Simulation summary

Ca3Y3Ge4 (Amm2) was studied in r²SCAN, where its N_3d(EF) of Ca in states/(eV·Ca atom) equals 0.31, its N_4d(EF) of Y in states/(eV·Y atom) equals 0.63, its N_4s(EF) of Ge in states/(eV·Ge atom) equals 0.003 and its N_4p(EF) of Ge in states/(eV·Ge atom) equals 0.22.

Within r²SCAN, TiRu4Ga3 (I4/mmm) is found to have a N_3d(EF) of Ti in states/(eV·Ti atom) of 0.23, a N_4d(EF) of Ru in states/(eV·Ru atom) of 1.34, a N_4s(EF) of Ga in states/(eV·Ga atom) of 0.031 and a N_4p(EF) of Ga in states/(eV·Ga atom) of 0.15.

HfVSn4 (I4/mcm) was studied in r²SCAN, where its N_5d(EF) of Hf in states/(eV·Hf atom) equals 0.63, its N_3d(EF) of V in states/(eV·V atom) equals 0.80, its N_5s(EF) of Sn in states/(eV·Sn atom) equals 0.028 and its N_5p(EF) of Sn in states/(eV·Sn atom) equals 0.22.

YGeSi (Cmcm) was studied in r²SCAN, where its N_4d(EF) of Y in states/(eV·Y atom) equals 0.53, its N_4s(EF) of Ge in states/(eV·Ge atom) equals 0.033, its N_4p(EF) of Ge in states/(eV·Ge atom) equals 0.43 and its N_3p(EF) of Si in states/(eV·Si atom) equals 0.21.

Within r²SCAN, Y2Au3Zn (Fmmm) is found to have a N_4d(EF) of Y in states/(eV·Y atom) of 1.13, a N_5d(EF) of Au in states/(eV·Au atom) of 0.062 and a N_3d(EF) of Zn in states/(eV·Zn atom) of 0.007.

CaLaPt (Amm2) was studied in r²SCAN, where its N_3d(EF) of Ca in states/(eV·Ca atom) equals 0.51, its N_5d(EF) of La in states/(eV·La atom) equals 0.97, its N_4f(EF) of La in states/(eV·La atom) equals 0.12 and its N_5d(EF) of Pt in states/(eV·Pt atom) equals 0.10.

LaPt (Pnma) was studied in r²SCAN, where its N_5d(EF) of La in states/(eV·La atom) equals 0.70, its N_4f(EF) of La in states/(eV·La atom) equals 0.065 and its N_5d(EF) of Pt in states/(eV·Pt atom) equals 0.091.

BaCuIn3 (I4mm) was studied in r²SCAN, where its N_5d(EF) of Ba in states/(eV·Ba atom) equals 0.49, its N_3d(EF) of Cu in states/(eV·Cu atom) equals 0.093, its N_5s(EF) of In in states/(eV·In atom) equals 0.058 and its N_5p(EF) of In in states/(eV·In atom) equals 0.37.

Within r²SCAN, Pd2Pt5Cu2 (C2/m) is found to have a N_4d(EF) of Pd in states/(eV·Pd atom) of 1.25, a N_5d(EF) of Pt in states/(eV·Pt atom) of 1.38 and a N_3d(EF) of Cu in states/(eV·Cu atom) of 0.47.

Within r2SCAN+rVV10, Zr2AsSe2 (R-3m) is found to have a N_4d(EF) of Zr in states/(eV·Zr atom) of 0.62, a N_4s(EF) of As in states/(eV·As atom) of 0.010, a N_4p(EF) of As in states/(eV·As atom) of 0.079 and a N_4p(EF) of Se in states/(eV·Se atom) of 0.16.

Within r²SCAN, filled skutterudite SrFe4Sb12 is found to have a N_4d(EF) of Sr in states/(eV·Sr atom) of 0.19, a N_3d(EF) of Fe in states/(eV·Fe atom) of 0.64, a N_5s(EF) of Sb in states/(eV·Sb atom) of 0.017 and a N_5p(EF) of Sb in states/(eV·Sb atom) of 0.12.

Mn2Pt9Zn (P4/mmm) was studied in r²SCAN, where its N_3d(EF) of Mn in states/(eV·Mn atom) equals 0.27, its N_5d(EF) of Pt in states/(eV·Pt atom) equals 0.81 and its N_3d(EF) of Zn in states/(eV·Zn atom) equals 0.011.

Ti5Ni4P4 (I4/m) was studied in r²SCAN, where its N_3d(EF) of Ti in states/(eV·Ti atom) equals 1.07, its N_3d(EF) of Ni in states/(eV·Ni atom) equals 0.76 and its N_3p(EF) of P in states/(eV·P atom) equals 0.15.

Within r²SCAN, SrPt2AlSi (P4/nmm) is found to have a N_4d(EF) of Sr in states/(eV·Sr atom) of 0.51, a N_5d(EF) of Pt in states/(eV·Pt atom) of 0.34, a N_3p(EF) of Al in states/(eV·Al atom) of 0.64 and a N_3p(EF) of Si in states/(eV·Si atom) of 0.47.

α-WP2 was studied in r²SCAN, where its N_5d(EF) of W in states/(eV·W atom) equals 0.45 and its N_3p(EF) of P in states/(eV·P atom) equals 0.10.

CaYNiS3 (Cmcm) was studied in r²SCAN, where its N_3d(EF) of Ca in states/(eV·Ca atom) equals 0.036, its N_4d(EF) of Y in states/(eV·Y atom) equals 0.15, its N_3d(EF) of Ni in states/(eV·Ni atom) equals 1.33 and its N_3p(EF) of S in states/(eV·S atom) equals 0.13.

Within r²SCAN, BaMgRh (P4/nmm) is found to have a N_5d(EF) of Ba in states/(eV·Ba atom) of 0.63 and a N_4d(EF) of Rh in states/(eV·Rh atom) of 0.34.

Ca3YIn2 (Pmc2_1) was studied in r²SCAN, where its N_3d(EF) of Ca in states/(eV·Ca atom) equals 0.49, its N_4d(EF) of Y in states/(eV·Y atom) equals 1.03, its N_5s(EF) of In in states/(eV·In atom) equals 0.014 and its N_5p(EF) of In in states/(eV·In atom) equals 0.84.

Hf4ZrIn (C2/m) was studied in r²SCAN, where its N_5d(EF) of Hf in states/(eV·Hf atom) equals 1.01, its N_4d(EF) of Zr in states/(eV·Zr atom) equals 1.33, its N_5s(EF) of In in states/(eV·In atom) equals 0.037 and its N_5p(EF) of In in states/(eV·In atom) equals 0.24.

Y3Au4In2 (Amm2) was studied in r²SCAN, where its N_4d(EF) of Y in states/(eV·Y atom) equals 0.87, its N_5d(EF) of Au in states/(eV·Au atom) equals 0.070, its N_5s(EF) of In in states/(eV·In atom) equals 0.042 and its N_5p(EF) of In in states/(eV·In atom) equals 0.62.

WMo2 (Cmcm) was studied in r²SCAN, where its N_5d(EF) of W in states/(eV·W atom) equals 0.34 and its N_4d(EF) of Mo in states/(eV·Mo atom) equals 0.44.

Within r²SCAN, Y5IrCu4 (P4/mmm) is found to have a N_4d(EF) of Y in states/(eV·Y atom) of 0.72, a N_5d(EF) of Ir in states/(eV·Ir atom) of 0.82 and a N_3d(EF) of Cu in states/(eV·Cu atom) of 0.10.

MgIr4Si6 (I-42m) was studied in r²SCAN, where its N_5d(EF) of Ir in states/(eV·Ir atom) equals 0.088 and its N_3p(EF) of Si in states/(eV·Si atom) equals 0.11.

Ca2Rh3Al9 (Cmcm) was studied in r²SCAN, where its N_3d(EF) of Ca in states/(eV·Ca atom) equals 0.42, its N_4d(EF) of Rh in states/(eV·Rh atom) equals 0.31 and its N_3p(EF) of Al in states/(eV·Al atom) equals 0.29.

Within r²SCAN, Sc2PdGa2 (P4/mbm) is found to have a N_3d(EF) of Sc in states/(eV·Sc atom) of 0.92, a N_4d(EF) of Pd in states/(eV·Pd atom) of 0.16, a N_4s(EF) of Ga in states/(eV·Ga atom) of 0.019 and a N_4p(EF) of Ga in states/(eV·Ga atom) of 0.25.

Within r²SCAN, face-centered cubic Tl is found to have a N_6s(EF) of Tl in states/(eV·Tl atom) of 0.11 and a N_6p(EF) of Tl in states/(eV·Tl atom) of 0.47.

Within r²SCAN, TiTa5Mo6 (Immm) is found to have a N_3d(EF) of Ti in states/(eV·Ti atom) of 1.19, a N_5d(EF) of Ta in states/(eV·Ta atom) of 0.46 and a N_4d(EF) of Mo in states/(eV·Mo atom) of 0.92.

Zr3MnIr2 (Cmmm) was studied in r²SCAN, where its N_4d(EF) of Zr in states/(eV·Zr atom) equals 0.78, its N_3d(EF) of Mn in states/(eV·Mn atom) equals 0.86 and its N_5d(EF) of Ir in states/(eV·Ir atom) equals 0.54.

Ni2Rh5Ir2 (P-1) was studied in r²SCAN, where its N_3d(EF) of Ni in states/(eV·Ni atom) equals 1.07, its N_4d(EF) of Rh in states/(eV·Rh atom) equals 1.19 and its N_5d(EF) of Ir in states/(eV·Ir atom) equals 1.09.

NbFeIrPt (I-4m2) was studied in r²SCAN, where its N_4d(EF) of Nb in states/(eV·Nb atom) equals 0.59, its N_3d(EF) of Fe in states/(eV·Fe atom) equals 0.68, its N_5d(EF) of Ir in states/(eV·Ir atom) equals 0.32 and its N_5d(EF) of Pt in states/(eV·Pt atom) equals 0.15.

Within r²SCAN, Sc3TiIn4 (P4/mmm) is found to have a N_3d(EF) of Sc in states/(eV·Sc atom) of 0.68, a N_3d(EF) of Ti in states/(eV·Ti atom) of 0.82, a N_5s(EF) of In in states/(eV·In atom) of 0.018 and a N_5p(EF) of In in states/(eV·In atom) of 0.13.

Within r²SCAN, CaY3Zr2N6 (C2/m) is found to have a N_3d(EF) of Ca in states/(eV·Ca atom) of 0.10, a N_4d(EF) of Y in states/(eV·Y atom) of 0.21, a N_4d(EF) of Zr in states/(eV·Zr atom) of 0.31 and a N_2p(EF) of N in states/(eV·N atom) of 0.047.